Calculated properties

Task: estimate the DFT (PBEsol) result for Zn-doped monoclinic ZrO$_{2}$ (P21/c) with Zn on 3.12% of cation sites and charge-compensating vacancies on 1.56% of O sites (clamped to the polar phase's (001) plane at -2% biaxial strain, in its own lowest orientation, one quasi-random Zr31ZnO63 cell) (remark: not checked against measurements).
Answer: pseudocubic short-axis length 4.948 Å, intermediate edge length of the pseudocubic cell 5.146 Å and longest edge of the pseudocubic cell 5.373 Å

Task: estimate the DFT (PBEsol) result for monoclinic (P21/c) HfO2 with Sc on 6.25% of the cation sites and compensating vacancies on 1.56% of the O sites (clamped to the polar phase's (111) plane at +3% biaxial strain, in its own lowest orientation, one quasi-random Hf30Sc2O63 cell) (remark: not checked against measurements).
Answer: pseudocubic short-axis length 4.957 Å, intermediate edge length of the pseudocubic cell 5.126 Å and longest edge of the pseudocubic cell 5.313 Å

Task: estimate the DFT (PBEsol) result for antipolar orthorhombic (Pbca) Hf0.5Zr0.5O2 with uncompensated vacancies on 1.56% of the O sites (clamped to the polar phase's (001) plane at -2% biaxial strain, in its own lowest orientation, one quasi-random Hf16Zr16O63 cell) (remark: not checked against measurements).
Answer: pseudocubic short-axis length 4.934 Å, intermediate edge length of the pseudocubic cell 5.136 Å and longest edge of the pseudocubic cell 5.235 Å

Q: What does r2SCAN+rVV10 give for monoclinic HfO$_{2}$, space group P21/c, with Ti substituted on 6.25% of the cation sublattice (clamped to the polar phase's (111) plane at -2% biaxial strain, in its own lowest orientation, one quasi-random Hf30Ti2O64 cell) (remark: not checked against measurements; the monoclinic phase is strongly distorted)?
A: The pseudocubic short-axis length is 5.003 Å, the intermediate edge length of the pseudocubic cell is 5.124 Å and the longest edge of the pseudocubic cell is 5.332 Å.

Task: estimate the r2SCAN meta-GGA result for tetragonal (P42/nmc) ZrO2 with Mg on 3.12% of the cation sites and compensating vacancies on 1.56% of the O sites (clamped to the polar phase's (111) plane at -2% biaxial strain, in its own lowest orientation, one quasi-random Zr31MgO63 cell) (remark: not checked against measurements).
Answer: pseudocubic short-axis length 5.083 Å, intermediate edge length of the pseudocubic cell 5.085 Å and longest edge of the pseudocubic cell 5.224 Å

Task: estimate the DFT (PBEsol) result for HfO$_{2}$ in the centrosymmetric orthorhombic Pbcn structure with lanthanum and aluminum substituting for 6.25% and 6.25% of the cations, respectively, and charge-balancing vacancies at 3.12% of the oxygen positions (stress-free, one quasi-random Hf28La2Al2O62 cell) (remark: not checked against measurements).
Answer: pseudocubic short-axis length 4.946 Å, intermediate edge length of the pseudocubic cell 5.201 Å and longest edge of the pseudocubic cell 5.637 Å

Task: estimate the r2SCAN+rVV10 result for Al:ZrO$_{2}$ in the antipolar Pbca phase, 6.25 cation% Al, with compensating V_O on 1.56% of O sites (clamped to the polar phase's (001) plane at 0% biaxial strain, in its own lowest orientation, one quasi-random Zr30Al2O63 cell) (remark: not checked against measurements).
Answer: pseudocubic short-axis length 5.019 Å, intermediate edge length of the pseudocubic cell 5.044 Å and longest edge of the pseudocubic cell 5.257 Å

Task: estimate the DFT (PBEsol) result for Ti-doped t-ZrO$_{2}$ (P42/nmc, 12.5% Ti on cation sites) (clamped to the polar phase's (111) plane at +2% biaxial strain, in its own lowest orientation, one quasi-random Zr28Ti4O64 cell) (remark: not checked against measurements; the tetragonal cell is distorted, and is tetragonal only on average).
Answer: pseudocubic short-axis length 5.056 Å, intermediate edge length of the pseudocubic cell 5.075 Å and longest edge of the pseudocubic cell 5.256 Å

Task: estimate the DFT-LDA result for monoclinic (P21/c) HfO2 with Sr on 6.25% of the cation sites and compensating vacancies on 3.12% of the O sites, with the dopants filling adjacent cation planes in turn, normal to the polar phase's b axis (stress-free, Hf30Sr2O62 cell) (remark: not checked against measurements).
Answer: pseudocubic short-axis length 5.053 Å, intermediate edge length of the pseudocubic cell 5.189 Å and longest edge of the pseudocubic cell 5.238 Å

Q: What does r2SCAN meta-GGA give for Al-doped monoclinic HfO$_{2}$ (P21/c) with Al on 6.25% of cation sites and charge-compensating vacancies on 1.56% of O sites (clamped to the polar phase's (111) plane at +3% biaxial strain, in its own lowest orientation, one quasi-random Hf30Al2O63 cell) (remark: not checked against measurements)?
A: The pseudocubic short-axis length is 4.975 Å, the intermediate edge length of the pseudocubic cell is 5.146 Å and the longest edge of the pseudocubic cell is 5.282 Å.

Task: estimate the DFT (PBEsol) result for antipolar orthorhombic (Pbca) HfO2 with Gd on 12.5% of the cation sites and Ta on 12.5% of the cation sites (stress-free, one quasi-random Hf24Gd4Ta4O64 cell) (remark: not checked against measurements).
Answer: pseudocubic short-axis length 5.023 Å, intermediate edge length of the pseudocubic cell 5.079 Å and longest edge of the pseudocubic cell 5.237 Å

Task: estimate the DFT (PBEsol) result for antipolar orthorhombic (Pbca) ZrO2 with Ca on 3.12% of the cation sites and compensating vacancies on 1.56% of the O sites (clamped to the polar phase's (111) plane at +1% biaxial strain, in its own lowest orientation, one quasi-random Zr31CaO63 cell) (remark: not checked against measurements).
Answer: pseudocubic short-axis length 5.060 Å, intermediate edge length of the pseudocubic cell 5.109 Å and longest edge of the pseudocubic cell 5.280 Å

Q: What does r2SCAN meta-GGA give for antipolar orthorhombic (Pbca) Hf0.5Zr0.5O2 with Y on 6.25% of the cation sites, Ga on 6.25% of the cation sites and compensating vacancies on 3.12% of the O sites (stress-free, one quasi-random Hf14Zr14Y2Ga2O62 cell) (remark: not checked against measurements)?
A: The pseudocubic short-axis length is 5.042 Å, the intermediate edge length of the pseudocubic cell is 5.105 Å and the longest edge of the pseudocubic cell is 5.244 Å.

Q: What does r2SCAN+rVV10 give for Tb-doped monoclinic HfO$_{2}$ (P21/c) with Tb on 12.5% of cation sites and charge-compensating vacancies on 3.12% of O sites (stress-free, one quasi-random Hf28Tb4O62 cell) (remark: not checked against measurements)?
A: The pseudocubic short-axis length is 5.145 Å, the intermediate edge length of the pseudocubic cell is 5.206 Å and the longest edge of the pseudocubic cell is 5.300 Å.

Q: What does DFT (PBEsol) give for HfO$_{2}$:Sr (Pca2₁, 3.12% cation-site substitution, 1.56% of O sites vacant for charge balance) (clamped to the polar phase's (111) plane at +3% biaxial strain, in its own lowest orientation, one quasi-random Hf31SrO63 cell) (remark: not checked against measurements)?
A: The pseudocubic short-axis length is 5.087 Å, the intermediate edge length of the pseudocubic cell is 5.112 Å and the longest edge of the pseudocubic cell is 5.309 Å.

Task: estimate the DFT (PBEsol) result for tetragonal ZrO$_{2}$ in P42/nmc with Gd at 6.25% and Ga at 6.25% of the cation sites and O vacancies at 3.12% of the O sites for charge neutrality (stress-free, one quasi-random Zr28Gd2Ga2O62 cell) (remark: not checked against measurements).
Answer: pseudocubic short-axis length 5.081 Å, intermediate edge length of the pseudocubic cell 5.120 Å and longest edge of the pseudocubic cell 5.121 Å